Crystal & Symmetry & System & Theory & Remark & Result \\
\hline
tetragonal Ti2MoGa2(1 0 1) surface & P4/mbm & 12.1 Å thick layer & BEEF-vdW & - & density of states within about 0.2 eV of the Fermi level 0.741 states/eV per atom \\
cubic Mn2CoAl & F-43m & Ge_Mn defect (next to 4 Co and 4 Mn), 1/16 substitution & r2SCAN+rVV10 & - & net spin moment of the cell 61 μB; largest spin moment on one atom 3.662 μB \\
WMo2Se4Te2 & Cm & - & PET-OMat-S+D3(BJ) (machine-learned potential) & without LO-TO splitting & highest zone-center phonon frequency 322 cm⁻¹ \\
trigonal Zr2Sn4S5ClSe6 & P3m1 & middle dopant pair & r2SCAN+D3(BJ) & - & interaction energy of the pair (negative for attraction) 0.133 eV \\
monoclinic K2S2O5 & P21/m & N_O defect (site 1 of 3), 1/20 substitution & SCAN+rVV10 & doubtful: it includes the strain energy of another functional's geometry & substitution energy 4.35 eV \\
monoclinic ScBiO3(0 0 1) surface & P21/c & 11.3 Å thick layer & HSE & - & calculated band gap 4.14 eV \\
Cd2SeTe & Pmn21 & (100) surface, 8.9 Å film & LDA & - & electron affinity 4.46 eV \\
tetragonal CrIr(1 0 1) surface & P4/mmm & 6.4 Å thick layer & r²SCAN & - & density of states within about 0.2 eV of the Fermi level 1.077 states/eV per atom; spin polarisation near the Fermi level 43.94 %; largest spin moment on one atom 3.342 μB \\
orthorhombic TaNiP & Pnma & - & HSE & - & density of states within about 0.4 eV of the Fermi level 0.198 states/eV per atom \\
hexagonal Ti3Se4 & P63/m & Re_Ti defect, 1/12 substitution & GGA-PBEsol & - & substitution energy 3.01 eV \\
trigonal TaMo4CN4 & P3m1 & neutral Va_N defect (site 3 of 4), 40-site supercell, all Δμ = 0 relative to the elemental phases & vdW-DF3-opt2 & doubtful: it includes the strain energy of another functional's geometry & formation energy 1.50 eV \\
cubic Ta2Co6B & Fm-3m & N_B defect, 1/4 substitution & r2SCAN+rVV10 & - & substitution energy 0.83 eV \\
β-MgMoO4 & C2/m & Ag substituting for Mg (site 1 of 2), 1 in 4 & r²SCAN & - & substitution energy 6.84 eV \\
orthorhombic Yb3Co(1 0 0) surface & Pnma & 14.3 Å thick layer & PET-OMat-S (machine-learned potential) & - & surface energy 1.18 J/m² \\
Ga4AlBN4Sb2 & Cm & - & optB88-vdW & - & density of states within about 0.4 eV of the Fermi level 0.235 states/eV per atom \\
matlockite-type BaFI & P4/nmm & S_I defect, doped with 25% sulfur & r²SCAN & - & lattice constant a 4.565 Å; lattice constant c 8.254 Å; mean distance from the doped site to its 18 nearest neighbours 3.929 Å; change in volume per atom -1.947 % \\